First-principles data

r²SCAN gives CsHgPb (space group I-4) a mass per unit volume of 6.51 g/cc, a decomposition energy ΔE_d (compound minus competing phases) of 89 meV per atom and an E_coh of 1.56 eV atom⁻¹.
r²SCAN predicts that Co5Ta2B2P (space group P4/mbm, tetragonal) has a mass per unit volume of 11.03 g/cc, a decomposition energy ΔE_d (compound minus competing phases) of 110 meV per atom, an E_coh of 5.93 eV atom⁻¹ and a N(E_F) of 0.36 per eV per atom.
r²SCAN gives Cr3Mn2S6 (space group C2/m, monoclinic) a mass per unit volume of 3.94 g/cc, a decomposition energy ΔE_d (compound minus competing phases) of 68 meV per atom, an E_coh of 4.16 eV atom⁻¹ and a N(E_F) of 0.29 per eV per atom.
r2SCAN+D3 predicts that europium telluride (space group P63/mmc, hexagonal) has a mass per unit volume of 5.39 g/cc, a decomposition energy ΔE_d (compound minus competing phases) of 214 meV per atom and a N(E_F) of 0.03 per eV per atom. Experiment gives EuTe (Fm-3m) a density of 6.48 g/cm³.
r2SCAN+rVV10 gives FePbSb2Te5 (space group P42/m, tetragonal) a mass per unit volume of 6.43 g/cc, a decomposition energy ΔE_d (compound minus competing phases) of 123 meV per atom, an E_coh of 2.98 eV atom⁻¹ and a N(E_F) of 0.17 per eV per atom.
r2SCAN+U predicts that V5Cs2O13 (space group C2, monoclinic) has a mass per unit volume of 3.16 g/cc and a decomposition energy ΔE_d (compound minus competing phases) of 53 meV per atom. Experimentally, V5Cs2O13 (tetragonal, I4mm) has a density of 3.39 g/cm³.
r2SCAN+rVV10 predicts that TaK2Cl7 (space group C2/c, monoclinic) has a mass per unit volume of 2.90 g/cc, a decomposition energy ΔE_d (compound minus competing phases) of 44 meV per atom and an E_coh of 3.84 eV atom⁻¹.
r2SCAN+rVV10 gives TiUSi (space group P4/nmm, tetragonal) a mass per unit volume of 8.69 g/cc, an E_coh of 5.61 eV atom⁻¹ and a N(E_F) of 1.47 per eV per atom.
PBE gives Bi2Mg2Eu (space group P-3m1, trigonal) a mass per unit volume of 6.47 g/cc, a decomposition energy ΔE_d (compound minus competing phases) of -106 meV per atom, an E_coh of 2.57 eV atom⁻¹ and a N(E_F) of 0.08 per eV per atom.
r2SCAN+rVV10 predicts that K4PdSe4S (space group Pmm2) has a mass per unit volume of 3.75 g/cc, a decomposition energy ΔE_d (compound minus competing phases) of 31 meV per atom and an E_coh of 3.18 eV atom⁻¹.
r2SCAN+rVV10 predicts that Tl2Cu3O4 (space group Cmmm) has a mass per unit volume of 7.53 g/cc, an E_coh of 3.85 eV atom⁻¹ and a N(E_F) of 0.086 per eV per atom.
r2SCAN+U gives Mn5LiO6 (space group P31m, trigonal) a mass per unit volume of 4.13 g/cc, a decomposition energy ΔE_d (compound minus competing phases) of 101 meV per atom and a N(E_F) of 0.33 per eV per atom.
r²SCAN predicts that UFe2O6 (space group P-31c, trigonal) has a mass per unit volume of 7.18 g/cc, a decomposition energy ΔE_d (compound minus competing phases) of 123 meV per atom and an E_coh of 5.79 eV atom⁻¹.
r²SCAN predicts that silver trifluoride (space group C2/c, monoclinic) has a mass per unit volume of 4.74 g/cc, a decomposition energy ΔE_d (compound minus competing phases) of 19 meV per atom and an E_coh of 2.52 eV atom⁻¹.
r²SCAN gives Ta2Ba3RaO9 (space group P3, trigonal) a mass per unit volume of 7.53 g/cc and an E_coh of 6.46 eV atom⁻¹.
r2SCAN+rVV10 gives Ti5MoCu2 (space group P4mm) a mass per unit volume of 6.29 g/cc, an E_coh of 4.92 eV atom⁻¹ and a N(E_F) of 0.93 per eV per atom.
PBE gives lithium metaplumbate (space group C2/c, monoclinic) a mass per unit volume of 6.68 g/cc, a decomposition energy ΔE_d (compound minus competing phases) of -14 meV per atom and an E_coh of 4.00 eV atom⁻¹.
r2SCAN+rVV10 predicts that thallium bismuth selenide (space group R-3m, rhombohedral) has a mass per unit volume of 8.05 g/cc, a decomposition energy ΔE_d (compound minus competing phases) of -48 meV per atom and an E_coh of 3.08 eV atom⁻¹.
r2SCAN+rVV10 predicts that zinc hydroxide (space group Cmc21, orthorhombic) has a mass per unit volume of 4.08 g/cc, a decomposition energy ΔE_d (compound minus competing phases) of 29 meV per atom and an E_coh of 3.69 eV atom⁻¹. As measured, Zn(OH)2 (orthorhombic, P212121) has a density of 3.053 g/cm³ (298 K).
r²SCAN predicts that OsTl5O6 (space group C2/m, monoclinic) has a mass per unit volume of 10.27 g/cc, a decomposition energy ΔE_d (compound minus competing phases) of 1 meV per atom, an E_coh of 3.86 eV atom⁻¹ and a N(E_F) of 0.24 per eV per atom.
optB86b-vdW gives CdI2-type germanium disulfide a mass per unit volume of 3.82 g/cc. Experiment gives GeS2 (orthorhombic, Fdd2) a density of 2.94 g/cm³ (287 K).
PBE gives BaAs2 (space group Pc) a mass per unit volume of 5.25 g/cc, a decomposition energy ΔE_d (compound minus competing phases) of 3 meV per atom and an E_coh of 3.42 eV atom⁻¹.
r²SCAN gives IrMgSr2O6 (space group Fm-3m, cubic) a mass per unit volume of 6.60 g/cc and an E_coh of 5.26 eV atom⁻¹.
r2SCAN+rVV10 predicts that BaSb (space group P-62m, hexagonal) has a mass per unit volume of 5.02 g/cc, a decomposition energy ΔE_d (compound minus competing phases) of 2 meV per atom and an E_coh of 3.73 eV atom⁻¹.